DFT results

Co substituting for Si at the asymmetric 61.9° grain boundary (1 -5 5)/(-7 -1 1) (Σ17) in fluorite CoSi2, lowest arrangement found, 1.98 antisite atoms per nm² by DFT-r2SCAN (remark: not checked against measurements; may depend on the cell's size) => segregation energy from a substitutional site in bulk CoSi2 (negative if bound) (mean per antisite atom) -1.45 eV
P substituting for Co at the coincidence interface of Si-terminated CoSi2(111) with Ti(0001), substituting on the most open Co site, one solute atom per 0.86 nm², matched at 7:12 surface cells, rotated by 10.9°, Ti strained by -2.2% and -2.2% by DFT-r2SCAN (remark: not checked against measurements; an idealized interface, with no sites tried inside the Ti; the partner has distorted; the host has moments that may be an artifact; the interface was relaxed in a higher electronic state) => segregation energy from a substitutional site in bulk CoSi2 (negative if bound) 0.05 eV
titanium substituted for silicon at the coincidence interface between silicon-terminated CoSi₂(111) and tantalum-terminated WC-structured TaN(0001), solute on the most compressed Si site, one per 0.86 nm², 7:12 cell match, 10.9° rotation, TaN strain -2.2% and -2.2% by DFT-r2SCAN (remark: not checked against measurements; an idealized interface, with no sites tried inside the TaN; the solute relaxes over 1 Å off that site) => segregation energy from a substitutional site in bulk CoSi2 (negative if bound) -0.02 eV
substitutional Ti on the Si site at the Si-terminated CoSi₂(111)/β-Si₃N₄(0001) coincidence interface, one solute atom per 0.49 nm², with Si₃N₄ strained -1.2% and -1.2% to fit a 4:1 surface-cell match at 0° rotation by DFT-r2SCAN (remark: not checked against measurements; an idealized interface, with no sites tried inside the Si3N4) => segregation energy from a substitutional site in bulk CoSi2 (negative if bound) (most stable site) -0.33 eV
As substituting for Si at the coincidence interface of Si-terminated CoSi2(111) with two sheets of graphene, one solute atom per 1.10 nm², matched at 3:7 surface cells, rotated by 10.9°, graphene strained by 0.1% and 0.1% by rev-vdW-DF2 (remark: not checked against measurements; an idealized interface, with no sites tried inside the graphene) => segregation energy from a substitutional site in bulk CoSi2 (negative if bound) (most stable site) -1.30 eV
B on the Si site at the Si-terminated CoSi₂(111)/Si-terminated 3C-SiC(111) coincidence interface, substituting for Si 2.3 Å from the interface plane, one solute atom per 1.10 nm², matched at 9:13 surface cells, rotated by 13.9°, SiC strained by 1.5% and 1.5% by DFT-r2SCAN (remark: not checked against measurements; an idealized interface, with no sites tried inside the SiC) => segregation energy from a substitutional site in bulk CoSi2 (negative if bound) -0.93 eV